Calculated properties

Co4Nb2O9 (P-3c1, No. 165)
functional: r²SCAN+U shifted to the HSE06 gap
static index of refraction (electronic only): 2.21
optical permittivity ε_opt: 4.89
n(589 nm): 2.29
double refraction at long wavelengths: 0.097
Δn at 589 nm: 0.109
constringence: 20

Mg5Se4Te (I-4m2, No. 119)
functional: r²SCAN+rVV10 shifted to the HSE06 gap
static index of refraction (electronic only): 2.14
optical permittivity ε_opt: 4.57
n(589 nm): 2.23
double refraction at long wavelengths: 0.008
Δn at 589 nm: 0.011
constringence: 16